Calculated properties

Q: What does HSE06 give for Bi2Te (P-3m1)?
A: The density is 8.51 g/cm³ and the energy above competing phases is 6 meV/atom.

Task: estimate the HSE06 result for BaSrZnWO6 (F-43m, no. 216).
Answer: formation energy -2.5 eV per atom

Task: estimate the r²SCAN+rVV10 result for V3O7(OH) (P21/m, no. 11).
Answer: lowest optical vibration at Γ 63 cm⁻¹, highest vibration at Γ, with the longitudinal shift 3688 cm⁻¹ and static permittivity across the layers 4.98

Q: What does Boltzmann equation in the hybrid HSE06 give for Cd4Ge2O7(O3) (Imm2, no. 44) (temperature: 300)?
A: The mean lattice thermal conductivity at 300 K by the Boltzmann equation in HSE06 is 2.57 W/(m K), the lattice thermal conductivity in its worst direction at 300 K by the Boltzmann equation in HSE06 is 2.37 W/(m K), the ratio of the best direction's lattice thermal conductivity to the worst's at 300 K by the Boltzmann equation in HSE06 is 1.18, the mean width of the phonons, as a share of their frequency, at 300 K by the Boltzmann equation in HSE06 is 4.11 % and the share of the lattice thermal conductivity that is tunnelling between modes at 300 K by the Boltzmann equation in HSE06 is 8.71 %.

Task: estimate the HSE06 result for LiCuGa2Te4 (I-4) (temperature: 300).
Answer: lattice thermal conductivity in its best direction at 300 K by the Boltzmann equation in HSE06 7.69 W/(m K), mean lattice thermal conductivity with one isotope of each element at 300 K by the Boltzmann equation in HSE06 7.08 W/(m K), share of the heat-carrying phonons' scattering that is by four-phonon collisions at 300 K by the Boltzmann equation in HSE06 18.0 %, free path beyond which half of the heat is carried at 300 K by the Boltzmann equation in HSE06 180.0 nm, lattice thermal conductivity along a at 300 K by the Boltzmann equation in HSE06 6.58 W/(m K) and lattice thermal conductivity along b at 300 K by the Boltzmann equation in HSE06 6.58 W/(m K)

Q: What does r2SCAN give for La2Ga2Sn3 (C2/m, no. 12)?
A: The magnetic moment is 0.0 μB per atom.

Task: estimate the r²SCAN+rVV10 result for the (131) surface of Cs2Hf3Se6 (C2/m).
Answer: surface energy 0.4 J/m²

Q: What does r2SCAN give for LiY6Ni2 (Immm, no. 71)?
A: The largest atomic moment is 0.09 μB, the magnetisation is 0.02 T and the size of the spin polarisation at Fermi level is 14 %.

Q: What does r²SCAN+rVV10 give for BaAg2SiS4 (I222)?
A: The magnetic moment is 0.0 μB per atom.

Q: What does phonons alone in r²SCAN, at 300 K give for Mg3Ga (Pm-3m, no. 221)?
A: The mean free path of electrons at 300 K in r2SCAN, with any correction for spin-orbit coupling is 12.1 nm and the phonon-limited resistivity at 300 K in r2SCAN, with any correction for spin-orbit coupling is 8.10 μΩ cm.

Task: estimate the HSE06 result for Mn2CrSbO6 (R3, no. 146) (temperature: 300) (remark: without scattering by spins).
Answer: lattice thermal conductivity in its best direction at 300 K by the Boltzmann equation in HSE06 10.06 W/(m K), mean lattice thermal conductivity with one isotope of each element at 300 K by the Boltzmann equation in HSE06 8.86 W/(m K), lattice thermal conductivity along a at 300 K by the Boltzmann equation in HSE06 10.06 W/(m K), lattice thermal conductivity along b at 300 K by the Boltzmann equation in HSE06 10.06 W/(m K) and lattice thermal conductivity along c at 300 K by the Boltzmann equation in HSE06 6.42 W/(m K)

Task: estimate the r2SCAN result for perovskite CaNbO3(001).
Answer: work function 2.8 eV

Task: estimate the r²SCAN+rVV10 result for BaAgP (P63/mmc).
Answer: formation energy -0.9 eV per atom

Q: What does r2SCAN give for BaIn2Ge2 (P-3m1, no. 164)?
A: The formation energy is -0.4 eV per atom.

Q: What does vdW-DF-cx give for SbS (P21/c)?
A: The volume is 28 Å³ per atom.

Q: What does r2SCAN give for BeTe (F-43m, no. 216)?
A: The density is 4.99 g/cm³, the energy above competing phases is -465 meV/atom and the cohesive energy is 3.50 eV/atom.
Experimentally, BeTe (F-43m) has a density of 5.09 g/cm³ and a cohesive energy of 661 kJ/mol, or 3.43 eV per atom (heats of formation).

Q: What does r²SCAN+rVV10 give for CuBe2GaTe4(102) (I-42m, no. 121)?
A: The surface energy is 0.5 J/m².

Task: estimate the r2SCAN result for Sr2GaSbO6(11-20) (R-3, no. 148).
Answer: surface energy 1.4 J/m²

Q: What does r²SCANh give for SrThN2 (R-3m)?
A: The theoretical band gap is 1.8 eV.

Task: estimate the r²SCANh result for Na2OsO4 (P-62m).
Answer: formation energy -1.5 eV per atom

Q: What does the Boltzmann equation for a metal (r²SCAN, scaled by Ziman's formula, with PBEsol's spin-orbit correction) give for W3Al (Pm-3n, no. 223)?
A: The phonon-limited resistivity at 77 K by Ziman's formula in r2SCAN, with any correction for spin-orbit coupling is 3.56 μΩ cm.

Task: estimate the phonons alone in r²SCAN, at 300 K result for Ti6Ge3As2 (Ibam, no. 72).
Answer: mean free path of electrons at 300 K in r2SCAN, with any correction for spin-orbit coupling 2.1 nm and phonon-limited resistivity at 300 K in r2SCAN, with any correction for spin-orbit coupling 159.05 μΩ cm

Task: estimate the r2SCAN result for double perovskite Ba2CaTeO6(110).
Answer: surface energy 1.2 J/m²

Task: estimate the HSE06 result for SrSCl (Cmce, no. 64).
Answer: theoretical least direct gap 3.45 eV